DFT results

Ag4Bi3O4S4Sb in I4mm, #107
functional: HSE06+D3
theoretical band-gap energy: 1.25 eV

Ag2GeMgS4 (100) surface in I-4, #82, slab thickness = 8.5 Å
functional: HSE06 hybrid DFT
theoretical band-gap energy: 2.40 eV

Zr3CoAl3Sn2 in P-62m, (10-10) surface, 6.0 Å film
functional: HSEsol
theoretical band-gap energy: 0.00 eV

Y6C2N in C2/m, (010) surface, 5.3 Å film
functional: r2SCAN meta-GGA
theoretical band-gap energy: 0.00 eV

cesium beryllium chloride (CsBeCl3) in C2/m, #12
functional: r2SCAN meta-GGA
theoretical band-gap energy: 6.54 eV

MnZrS3 in P21/m, (100) surface, 13.9 Å film
functional: DFT (PBEsol)
theoretical band-gap energy: 0.00 eV

scandium aluminum germanide (ScAlGe), film with its surfaces parallel to the (100) planes, roughly 8 angstroms thick, using the ordered phase's crystallographic axes, outermost aluminum atoms replaced by indium
functional: HSE06 hybrid DFT
theoretical band-gap energy: 0.00 eV

Sc-Ag-Zn compound ScAgZn2 in F-43m, #216, (110) surface, slab thickness = 9.0 Å
functional: HSE03
theoretical band-gap energy: 0.00 eV

Ti-Al compound Ti4Al3, film with its surfaces parallel to the (0001) planes, thickness of about 11 Å, with substitution of the outermost Al by Si
functional: DFT (PBEsol)
theoretical band-gap energy: 0.00 eV

strontium calcium mercury arsenide (SrCaHgAs2) in Cmc21, #36, (100) surface, slab thickness = 8.7 Å
functional: HSE06 hybrid DFT
theoretical band-gap energy: 1.01 eV

Cl3HgIIn2Pb in Cm, #8
functional: DFT-LDA
theoretical band-gap energy: 1.26 eV

ScIrGa2 in P21/m, (001) surface, 9.6 Å film
functional: r2SCAN meta-GGA
theoretical band-gap energy: 0.00 eV

BaInSb in Pnma, (100) surface, 8.2 Å film
functional: r2SCAN+D3(BJ)-ATM
theoretical band-gap energy: 0.00 eV

CdGeP2 in Cm, #8
functional: BEEF-vdW
theoretical band-gap energy: 0.00 eV
measured: CdGeP2 (chalcopyrite, I-42d): band gap = 1.8 eV (298 K)

IrSbTe in P213, #198
functional: MS2
theoretical band-gap energy: 0.65 eV

Hf-Ga-Bi compound Hf6GaBi2 in P-62m, #189
functional: HSE06 hybrid DFT
theoretical band-gap energy: 0.00 eV